* amorphous Ga-Zn oxide (Ga:Zn = 5:1), O atom (neighbours Ga at 1.89 Å (which has 5 O), Ga at 1.92 Å (5 O), Ga at 2.04 Å (5 O)), defect-free, quenched sample 7, 1 eV broadening, energy scale calibrated to ZnO's measured peak: LAK with a full core hole on r²SCAN geometries (remark: such values missed their lab check; a learned potential made the glass) onset of the O K-edge absorption (where the cross-section reaches 0.25 Mb) 532.06 eV, centroid of the O K-edge absorption (over 528 to 548 eV) 538.83 eV, peak energy of the O K-edge absorption (1st of 3 peaks) 534.0 eV, peak energy of the O K-edge absorption (2nd of 3 peaks) 538.2 eV, peak energy of the O K-edge absorption (3rd of 3 peaks) 541.6 eV
* In-Zn-O in the amorphous phase (In:Zn at. ratio 1:3), O atom (neighbours Zn at 1.95 Å (which has 4 O), In at 2.09 Å (5 O), In at 2.16 Å (6 O), In at 2.32 Å (6 O)), defect-free, quenched sample 7, 1 eV broadening, energy scale calibrated to ZnO's measured peak: LAK with a full core hole on r²SCAN geometries (remark: such values missed their lab check; a learned potential made the glass) onset of the O K-edge absorption (where the cross-section reaches 0.25 Mb) 531.54 eV, centroid of the O K-edge absorption (over 528 to 548 eV) 538.52 eV, peak energy of the O K-edge absorption (1st of 3 peaks) 534.1 eV, peak energy of the O K-edge absorption (2nd of 3 peaks) 537.0 eV, peak energy of the O K-edge absorption (3rd of 3 peaks) 540.0 eV
* Ga-Zn-O in the amorphous phase (Ga:Zn at. ratio 1:2), O atom (neighbours Ga at 1.85 Å (which has 4 O), Zn at 1.92 Å (4 O), Zn at 1.94 Å (4 O)), defect-free, quenched sample 1, 1 eV broadening, energy scale calibrated to ZnO's measured peak: r²SCAN with a full core hole (remark: such values missed their lab check; a learned potential made the glass) onset of the O K-edge absorption (where the cross-section reaches 0.25 Mb) 532.14 eV, centroid of the O K-edge absorption (over 528 to 548 eV) 538.74 eV, peak energy of the O K-edge absorption (1st of 5 peaks) 533.3 eV, peak energy of the O K-edge absorption (2nd of 5 peaks) 536.0 eV, peak energy of the O K-edge absorption (3rd of 5 peaks) 539.8 eV, peak energy of the O K-edge absorption (4th of 5 peaks) 541.9 eV
* a-In–Ga–Zn–O with cation ratio In:Ga:Zn = 2:3:1, O atom (of a hydroxyl; neighbours Ga at 2.10 Å (which has 6 O), In at 2.29 Å (6 O), Zn at 2.32 Å (5 O); H at 0.989 Å; 0.99 Å from the defect) at interstitial H (charge +1; as a hydroxyl; nearest metals Ga at 2.5 Å, Zn at 2.6 Å, Zn at 2.8 Å, In at 2.9 Å and In at 2.9 Å), 1 eV broadening, energy scale calibrated to ZnO's measured peak: r²SCAN with a full core hole (remark: such values missed their lab check; a learned potential made the glass) onset of the O K-edge absorption (where the cross-section reaches 0.25 Mb) 533.36 eV, centroid of the O K-edge absorption (over 528 to 548 eV) 539.17 eV, peak energy of the O K-edge absorption (1st of 2 peaks) 536.2 eV, peak energy of the O K-edge absorption (2nd of 2 peaks) 539.6 eV
* a-In–Ga–Zn–O with cation ratio In:Ga:Zn = 3:1:1, O atom (neighbours Ga at 1.81 Å (which has 4 O), Zn at 1.99 Å (4 O), In at 2.17 Å (5 O); 2.47 Å from the defect) at an O vacancy (charge +2; the missing O was bonded to 2 In, 1 Ga and 1 Zn; nearest metals Zn at 2.3 Å, In at 2.5 Å, In at 2.7 Å, Ga at 2.9 Å and In at 3.1 Å), 1 eV broadening, energy scale calibrated to ZnO's measured peak: r²SCAN with half a core hole (remark: such values missed their lab check; a learned potential made the glass) onset of the O K-edge absorption (where the cross-section reaches 0.25 Mb) 531.67 eV, centroid of the O K-edge absorption (over 528 to 548 eV) 538.87 eV, peak energy of the O K-edge absorption (1st of 4 peaks) 534.0 eV, peak energy of the O K-edge absorption (2nd of 4 peaks) 536.6 eV, peak energy of the O K-edge absorption (3rd of 4 peaks) 538.8 eV, peak energy of the O K-edge absorption (4th of 4 peaks) 546.4 eV
* In-Ga-O in the amorphous phase (In:Ga at. ratio 1:1), O atom (of a hydroxyl; neighbours Ga at 2.15 Å (which has 5 O), In at 2.16 Å (5 O), In at 2.35 Å (6 O); H at 0.979 Å; 0.98 Å from the defect) at interstitial H (charge +1; as a hydroxyl; nearest metals Ga at 2.5 Å, In at 2.6 Å, In at 2.9 Å, Ga at 3.1 Å and Ga at 3.2 Å), 1 eV broadening, energy scale calibrated to ZnO's measured peak: r²SCAN with a full core hole (remark: such values missed their lab check; a learned potential made the glass) onset of the O K-edge absorption (where the cross-section reaches 0.25 Mb) 533.55 eV, centroid of the O K-edge absorption (over 528 to 548 eV) 539.14 eV, peak energy of the O K-edge absorption (1st of 2 peaks) 536.6 eV, peak energy of the O K-edge absorption (2nd of 2 peaks) 539.7 eV
* amorphous In-Ga-Zn oxide (In:Ga:Zn = 1:4:1), O atom (neighbours Ga at 1.82 Å (which has 4 O), Zn at 1.93 Å (3 O), In at 2.11 Å (6 O)), defect-free, quenched sample 4, 1 eV broadening, energy scale calibrated to ZnO's measured peak: r²SCAN with a full core hole (remark: such values missed their lab check; a learned potential made the glass) onset of the O K-edge absorption (where the cross-section reaches 0.25 Mb) 532.18 eV, centroid of the O K-edge absorption (over 528 to 548 eV) 538.33 eV, peak energy of the O K-edge absorption (1st of 3 peaks) 534.6 eV, peak energy of the O K-edge absorption (2nd of 3 peaks) 539.6 eV, peak energy of the O K-edge absorption (3rd of 3 peaks) 543.9 eV
* amorphous In-Ga-Zn oxide (In:Ga:Zn = 2:1:1), mean spectrum of 64 random O atoms, defect-free, 1 eV broadening, energy scale calibrated to ZnO's measured peak: r²SCAN with a full core hole (remark: such values missed their lab check; a learned potential made the glass) onset of the O K-edge absorption (where the cross-section reaches 0.25 Mb) 531.80 eV, centroid of the O K-edge absorption (over 528 to 548 eV) 538.43 eV, peak energy of the O K-edge absorption (1st of 2 peaks) 533.8 eV, peak energy of the O K-edge absorption (2nd of 2 peaks) 537.7 eV
* Ga-Zn-O in the amorphous phase (Ga:Zn at. ratio 2:1), O atom (neighbours Ga at 1.87 Å (which has 4 O), Ga at 1.94 Å (4 O), Zn at 2.06 Å (3 O), Zn at 2.07 Å (5 O); 3.0 Å from the defect) at an O vacancy (charge 0; the missing O was bonded to 2 Ga and 1 Zn; nearest metals Zn at 1.3 Å, Ga at 1.6 Å, Ga at 2.8 Å, Ga at 3.2 Å and Ga at 3.5 Å), 1 eV broadening, energy scale calibrated to ZnO's measured peak: r²SCAN with half a core hole (remark: such values missed their lab check; a learned potential made the glass; includes a lasting rearrangement of the glass) onset of the O K-edge absorption (where the cross-section reaches 0.25 Mb) 532.77 eV, centroid of the O K-edge absorption (over 528 to 548 eV) 539.29 eV, peak energy of the O K-edge absorption (1st of 3 peaks) 535.4 eV, peak energy of the O K-edge absorption (2nd of 3 peaks) 537.8 eV, peak energy of the O K-edge absorption (3rd of 3 peaks) 540.9 eV
* amorphous Ga2O3, O atom (neighbours Ga at 1.88 Å (which has 5 O), Ga at 1.89 Å (4 O), Ga at 1.95 Å (4 O); 2.91 Å from the defect) at an O vacancy (charge 0; the missing O was bonded to 3 Ga; nearest metals Ga at 2.1 Å, Ga at 2.1 Å, Ga at 2.3 Å, Ga at 3.0 Å and Ga at 3.2 Å), 1 eV broadening, energy scale calibrated to ZnO's measured peak: r²SCAN with half a core hole (remark: such values missed their lab check; a learned potential made the glass) onset of the O K-edge absorption (where the cross-section reaches 0.25 Mb) 533.25 eV, centroid of the O K-edge absorption (over 528 to 548 eV) 538.98 eV, peak energy of the O K-edge absorption (1st of 2 peaks) 536.3 eV, peak energy of the O K-edge absorption (2nd of 2 peaks) 542.8 eV
* amorphous In-Zn oxide (In:Zn = 5:1), mean spectrum of 8 random O atoms, defect-free, quenched sample 6, 1 eV broadening, energy scale calibrated to ZnO's measured peak: LAK with a full core hole on r²SCAN geometries (remark: such values missed their lab check; a learned potential made the glass) onset of the O K-edge absorption (where the cross-section reaches 0.25 Mb) 531.47 eV, centroid of the O K-edge absorption (over 528 to 548 eV) 538.20 eV, peak energy of the O K-edge absorption (1st of 2 peaks) 533.3 eV, peak energy of the O K-edge absorption (2nd of 2 peaks) 538.1 eV
* a-InGaZnO₄ obtained at a quenching rate of 270 K ps⁻¹, O atom (neighbours Ga at 1.85 Å (which has 4 O), Ga at 1.95 Å (5 O), Zn at 2.10 Å (4 O), In at 2.24 Å (5 O); 2.92 Å from the defect) at an O vacancy (charge +2; the missing O was bonded to 2 In and 1 Ga; nearest metals In at 2.6 Å, In at 2.6 Å, Zn at 2.8 Å, In at 2.9 Å and Ga at 3.1 Å), 1 eV broadening, energy scale calibrated to ZnO's measured peak: r²SCAN with a full core hole (remark: such values missed their lab check; a learned potential made the glass) onset of the O K-edge absorption (where the cross-section reaches 0.25 Mb) 532.71 eV, centroid of the O K-edge absorption (over 528 to 548 eV) 538.77 eV, peak energy of the O K-edge absorption (1st of 3 peaks) 534.8 eV, peak energy of the O K-edge absorption (2nd of 3 peaks) 540.2 eV, peak energy of the O K-edge absorption (3rd of 3 peaks) 543.0 eV
* a-In–Ga–Zn–O with cation ratio In:Ga:Zn = 2:1:3, O atom (of a hydroxyl; neighbours Zn at 1.93 Å (which has 5 O), In at 2.10 Å (6 O); H at 0.973 Å; 0.97 Å from the defect) at interstitial H (charge +1; as a hydroxyl; nearest metals Zn at 2.6 Å, Ga at 2.8 Å, In at 2.8 Å, In at 2.8 Å and Ga at 2.9 Å), 1 eV broadening, energy scale calibrated to ZnO's measured peak: LAK with a full core hole on r²SCAN geometries (remark: such values missed their lab check; a learned potential made the glass; includes a lasting rearrangement of the glass) onset of the O K-edge absorption (where the cross-section reaches 0.25 Mb) 533.47 eV, centroid of the O K-edge absorption (over 528 to 548 eV) 539.52 eV, peak energy of the O K-edge absorption (1st of 2 peaks) 538.3 eV, peak energy of the O K-edge absorption (2nd of 2 peaks) 541.6 eV
* In-Zn-O in the amorphous phase (In:Zn at. ratio 1:5), O atom (of a hydroxyl; neighbours Zn at 1.97 Å (which has 4 O), Zn at 2.01 Å (4 O), Zn at 2.06 Å (4 O); H at 1.006 Å; 1.01 Å from the defect) at interstitial H (charge +1; as a hydroxyl; nearest metals Zn at 2.2 Å, Zn at 2.3 Å, Zn at 2.4 Å, Zn at 2.5 Å and Zn at 2.6 Å), 1 eV broadening, energy scale calibrated to ZnO's measured peak: r²SCAN with half a core hole (remark: such values missed their lab check; a learned potential made the glass) onset of the O K-edge absorption (where the cross-section reaches 0.25 Mb) 534.28 eV, centroid of the O K-edge absorption (over 528 to 548 eV) 540.20 eV, peak energy of the O K-edge absorption (1st of 2 peaks) 538.6 eV, peak energy of the O K-edge absorption (2nd of 2 peaks) 541.7 eV
* a-In–Ga–Zn–O with cation ratio In:Ga:Zn = 1:2:1, O atom (neighbours Ga at 1.83 Å (which has 4 O), Zn at 1.89 Å (4 O), In at 2.08 Å (5 O)), defect-free, quenched sample 6, 1 eV broadening, energy scale calibrated to ZnO's measured peak: r²SCAN with half a core hole (remark: such values missed their lab check; a learned potential made the glass) onset of the O K-edge absorption (where the cross-section reaches 0.25 Mb) 531.91 eV, centroid of the O K-edge absorption (over 528 to 548 eV) 538.85 eV, peak energy of the O K-edge absorption (the only peak) 537.0 eV
* Ga-Zn-O in the amorphous phase (Ga:Zn at. ratio 1:1), random O atom, defect-free: LAK with a full core hole on r²SCAN geometries (remark: such values missed their lab check; a learned potential made the glass) onset of the O K-edge absorption (where the cross-section reaches 0.25 Mb, with 1 eV broadening, calibrated to ZnO's measured peak, mean over 64 sites) 532.39 eV, onset of the O K-edge absorption (where the cross-section reaches 0.25 Mb, with 1 eV broadening, calibrated to ZnO's measured peak, lowest of 64 sites) 531.54 eV, onset of the O K-edge absorption (where the cross-section reaches 0.25 Mb, with 1 eV broadening, calibrated to ZnO's measured peak, highest of 64 sites) 533.16 eV, scatter (1σ) of the onset of the O K-edge absorption (over 64 sites) 0.35 eV, onset of the O K-edge absorption (where the cross-section reaches 0.25 Mb, with 1 eV broadening, calibrated to ZnO's measured peak, mean over the 27 sites where it's bonded to 2 Ga and 1 Zn) 532.48 eV, onset of the O K-edge absorption (where the cross-section reaches 0.25 Mb, with 1 eV broadening, calibrated to ZnO's measured peak, mean over the 5 sites where it's bonded to 2 Ga and 2 Zn) 532.56 eV
* In-Ga-O in the amorphous phase (In:Ga at. ratio 1:2), O atom (neighbours Ga at 1.86 Å (which has 4 O), Ga at 2.12 Å (5 O), In at 2.18 Å (6 O), In at 2.20 Å (6 O)), defect-free, quenched sample 1, 1 eV broadening, energy scale calibrated to ZnO's measured peak: r²SCAN with a full core hole (remark: such values missed their lab check; a learned potential made the glass) onset of the O K-edge absorption (where the cross-section reaches 0.25 Mb) 532.41 eV, centroid of the O K-edge absorption (over 528 to 548 eV) 538.74 eV, peak energy of the O K-edge absorption (1st of 3 peaks) 534.4 eV, peak energy of the O K-edge absorption (2nd of 3 peaks) 539.1 eV, peak energy of the O K-edge absorption (3rd of 3 peaks) 544.5 eV
* a-In–Ga–Zn–O with cation ratio In:Ga:Zn = 3:2:1, O atom (of a hydroxyl; neighbours Ga at 1.86 Å (which has 4 O), In at 2.19 Å (6 O); H at 0.995 Å; 1.0 Å from the defect) at interstitial H (charge +1; as a hydroxyl; nearest metals Ga at 2.5 Å, In at 2.7 Å, Zn at 2.8 Å, Ga at 3.1 Å and In at 3.1 Å), 1 eV broadening, energy scale calibrated to ZnO's measured peak: r²SCAN with a full core hole (remark: such values missed their lab check; a learned potential made the glass; includes a lasting rearrangement of the glass) onset of the O K-edge absorption (where the cross-section reaches 0.25 Mb) 533.68 eV, centroid of the O K-edge absorption (over 528 to 548 eV) 539.41 eV, peak energy of the O K-edge absorption (1st of 3 peaks) 535.7 eV, peak energy of the O K-edge absorption (2nd of 3 peaks) 537.6 eV, peak energy of the O K-edge absorption (3rd of 3 peaks) 541.0 eV
* In-Zn-O in the amorphous phase (In:Zn at. ratio 2:1), O atom (neighbours Zn at 1.96 Å (which has 4 O), Zn at 2.01 Å (5 O), In at 2.09 Å (5 O), In at 2.52 Å (6 O)), defect-free, quenched sample 2, 1 eV broadening, energy scale calibrated to ZnO's measured peak: r²SCAN with a full core hole (remark: such values missed their lab check; a learned potential made the glass) onset of the O K-edge absorption (where the cross-section reaches 0.25 Mb) 531.59 eV, centroid of the O K-edge absorption (over 528 to 548 eV) 538.21 eV, peak energy of the O K-edge absorption (1st of 2 peaks) 534.9 eV, peak energy of the O K-edge absorption (2nd of 2 peaks) 536.2 eV
* a-In–Ga–Zn–O with cation ratio In:Ga:Zn = 1:3:2, O atom (of a hydroxyl; neighbours Zn at 2.03 Å (which has 4 O), In at 2.22 Å (5 O), Ga at 2.27 Å (5 O); H at 0.975 Å; 0.98 Å from the defect) at interstitial H (charge +1; as a hydroxyl; nearest metals Zn at 2.2 Å, Zn at 2.4 Å, In at 2.6 Å, Zn at 2.6 Å and Ga at 2.9 Å), 1 eV broadening, energy scale calibrated to ZnO's measured peak: r²SCAN with half a core hole (remark: such values missed their lab check; a learned potential made the glass) onset of the O K-edge absorption (where the cross-section reaches 0.25 Mb) 533.47 eV, centroid of the O K-edge absorption (over 528 to 548 eV) 540.13 eV, peak energy of the O K-edge absorption (1st of 3 peaks) 534.9 eV, peak energy of the O K-edge absorption (2nd of 3 peaks) 539.6 eV, peak energy of the O K-edge absorption (3rd of 3 peaks) 546.8 eV
* a-In–Ga–Zn–O with cation ratio In:Ga:Zn = 1:1:4, O atom (neighbours Ga at 1.86 Å (which has 4 O), Zn at 2.07 Å (5 O), Zn at 2.09 Å (4 O), In at 2.25 Å (5 O)), defect-free, quenched sample 5, 1 eV broadening, energy scale calibrated to ZnO's measured peak: r²SCAN with a full core hole (remark: such values missed their lab check; a learned potential made the glass) onset of the O K-edge absorption (where the cross-section reaches 0.25 Mb) 532.09 eV, centroid of the O K-edge absorption (over 528 to 548 eV) 538.68 eV, peak energy of the O K-edge absorption (1st of 3 peaks) 533.8 eV, peak energy of the O K-edge absorption (2nd of 3 peaks) 542.2 eV, peak energy of the O K-edge absorption (3rd of 3 peaks) 547.2 eV
* Ga-Zn-O in the amorphous phase (Ga:Zn at. ratio 1:5), O atom (neighbours Zn at 1.83 Å (which has 4 O), Zn at 1.90 Å (4 O), Zn at 1.90 Å (4 O); 3.15 Å from the defect) at an O vacancy (charge 0; the missing O was bonded to 4 Zn; nearest metals Zn at 1.4 Å, Zn at 1.9 Å, Zn at 1.9 Å, Ga at 3.3 Å and Zn at 3.5 Å), 1 eV broadening, energy scale calibrated to ZnO's measured peak: r²SCAN with a full core hole (remark: such values missed their lab check; a learned potential made the glass) onset of the O K-edge absorption (where the cross-section reaches 0.25 Mb) 531.79 eV, centroid of the O K-edge absorption (over 528 to 548 eV) 538.66 eV, peak energy of the O K-edge absorption (1st of 3 peaks) 533.5 eV, peak energy of the O K-edge absorption (2nd of 3 peaks) 536.6 eV, peak energy of the O K-edge absorption (3rd of 3 peaks) 546.0 eV
* amorphous In-Ga-Zn oxide (In:Ga:Zn = 4:2:3), O atom (neighbours Zn at 2.01 Å (which has 5 O), In at 2.15 Å (5 O), In at 2.22 Å (6 O), In at 2.24 Å (5 O)), defect-free, quenched sample 5, 1 eV broadening, energy scale calibrated to ZnO's measured peak: LAK with a full core hole on r²SCAN geometries (remark: such values missed their lab check; a learned potential made the glass) onset of the O K-edge absorption (where the cross-section reaches 0.25 Mb) 531.60 eV, centroid of the O K-edge absorption (over 528 to 548 eV) 538.34 eV, peak energy of the O K-edge absorption (1st of 3 peaks) 533.2 eV, peak energy of the O K-edge absorption (2nd of 3 peaks) 539.4 eV, peak energy of the O K-edge absorption (3rd of 3 peaks) 542.3 eV
* In-Ga-O in the amorphous phase (In:Ga at. ratio 1:5), O atom (neighbours Ga at 1.85 Å (which has 4 O), Ga at 1.90 Å (5 O), In at 2.10 Å (6 O); 2.37 Å from the defect) at an O vacancy (charge +2; the missing O was bonded to 1 In and 2 Ga; nearest metals In at 2.3 Å, Ga at 2.5 Å, Ga at 2.9 Å, Ga at 3.1 Å and Ga at 3.3 Å), 1 eV broadening, energy scale calibrated to ZnO's measured peak: r²SCAN with a full core hole (remark: such values missed their lab check; a learned potential made the glass; includes a lasting rearrangement of the glass) onset of the O K-edge absorption (where the cross-section reaches 0.25 Mb) 532.11 eV, centroid of the O K-edge absorption (over 528 to 548 eV) 539.01 eV, peak energy of the O K-edge absorption (1st of 5 peaks) 533.6 eV, peak energy of the O K-edge absorption (2nd of 5 peaks) 535.1 eV, peak energy of the O K-edge absorption (3rd of 5 peaks) 537.4 eV, peak energy of the O K-edge absorption (4th of 5 peaks) 541.1 eV